DFT results

formula & symmetry & case & functional & remark & result & experimental value \\
\hline
MnCo2Ga4 & P4/mmm & - & r²SCAN & - & EFM − E_min (minimum over collinear and non-collinear orders) 2 meV per magnetic atom & - \\
Hf3Se5 & P31m & - & r²SCAN+D4 & - & shear modulus G 15 GPa; modulus of elasticity 38 GPa & - \\
Ca3Pt2Zn & Pnma & - & r²SCAN & - & shear modulus G 20 GPa; modulus of elasticity 54 GPa & - \\
Ho2Cu2Zn(201) surface & P4/mbm & - & r²SCAN & - & work function Φ 3.58 eV & - \\
Ba2MnZn2As2O2 & I4/mmm & - & r²SCAN & the magnetic order is undecided & magnetic moment per atom 0.00 μB/atom & - \\
HfSn2O6 & Pnnm & - & HSE & - & calculated Eg^dir 3.70 eV; calculated band gap including spin-orbit coupling 3.71 eV & - \\
BaPdS2 & Cmcm & - & r²SCAN+rVV10 & - & ΔHf -1.45 eV atom⁻¹ & - \\
Hf4AlC2N & P63/mmc & neutral N-site vacancy & r²SCAN & - & M_tot(with vacancy) − M_tot(pristine) 0.00 μB & - \\
SrAg2GeS4(001) surface & I222 & - & r²SCAN & perhaps lowered by a distortion & γ_surf 0.39 J/m^2 & - \\
KCu2S3 & P21/c & - & HSEsol & - & calculated Eg^dir 1.97 eV; density ρ 3.22 g/cm³; E_hull (compound itself excluded from the hull) 50 meV atom⁻¹ & - \\
AgAuSc2O4 & P-3m1 & - & DD-RSH-CAM with spin-orbit coupling & - & calculated minimum direct energy gap less the fundamental gap with the dielectric-dependent range-separated hybrid DD-RSH-CAM 0.69 eV & - \\
clinopyroxene CaZnGe2O6 & C2/c & face: (0 1 0) & a search for surface states (r²SCAN) & - & calculated portion of the bandgap spanned by surface states 0.17 eV; calculated in-gap extent of occupied surface states above the bulk VBM 0.17 eV; calculated intrusion of empty surface bands into the bulk gap 0.00 eV & - \\
CdZn2Se3 & Cmc21 & - & r²SCAN+rVV10 & - & magnetic moment per atom 0.00 μB/atom & - \\
In2Te2Se & Cc & - & r²SCAN+rVV10 & - & density ρ 5.59 g/cm³; E_hull (compound itself excluded from the hull) 9 meV atom⁻¹; E_coh per atom 3.10 eV atom⁻¹ & - \\
Cu4ZnP10 & R3m & - & HSE & - & calculated bandgap energy 0.29 eV & - \\
Cu2InBSe4(001) surface & I-42m & - & r²SCAN & may be polar & γ_surf 1.13 J/m^2 & - \\
silver tungstate & P-1 & - & r²SCAN & - & calculated bandgap energy 1.97 eV & Ag2WO4 (β): optical gap = 2.93 eV (powder, UV-vis diffuse reflectance) \\
Mg2GaSbN4 & Pc & - & r²SCAN+rVV10 & - & cell volume per atom 12.8 Å^3/atom & - \\
Sc3SbSe2 & C2/c & (10-1) surface & GGA-PBEsol & - & work function Φ 3.56 eV & - \\
Ba7Sr5Mo4N16(100) surface & P21 & - & r²SCAN & - & γ_surf 0.72 J/m^2 & - \\
In2SiTe & I-42d & - & r²SCAN+rVV10 & - & magnetic moment per atom 0.00 μB/atom & - \\
Hf3Ge2 & P4/mbm & - & GGA-PBEsol & - & cell volume per atom 18.3 Å^3/atom & - \\
K3AuTe & Pnma & - & r²SCAN & - & ΔHf -0.75 eV atom⁻¹ & - \\
Ag2In2Se3S & C2 & - & G0W0 from r²SCAN (with r²SCAN's spin-orbit coupling added) & - & calculated direct bandgap Eg,dir (G0W0 with SOC) 1.17 eV; calculated G0W0+SOC direct–fundamental gap difference 0.00 eV & - \\